Calculated properties

| formula | case | theory | remark | initial-state part of the N 1s shift (relative to the substrate's own line) [eV] |
|---|---|---|---|---|
| (0001) surface of β-Si₃N₄ with NH₂ and NH coverages of 6.0 and 6.0 nm⁻² | N atom (in a molecule with no bond to the surface; bonded to N and C) of intact adsorbed benzotriazole, coverage 0.67 per nm² | r²SCAN ΔSCF on r²SCAN+rVV10 geometries | its lab check passed, but had no case like this | 2.37 |